{"formula": "MoBr2 adsorbed on the Mo (110) facet", "xc": "r²SCAN+rVV10//rev-vdW-DF2", "remark": "the same calculation in rev-vdW-DF2 missed its lab check", "formation energy (against Mo(s), HBr(g) and H2(g)) [eV]": -3.44}
{"formula": "cyclo[C(CHCH)CCHCHCH] adsorbed on Ir(211)", "xc": "optB88-vdW//rev-vdW-DF2", "remark": "the same calculation in rev-vdW-DF2 missed its lab check", "formation energy (against CH4(g) and H2(g)) [eV]": 6.19}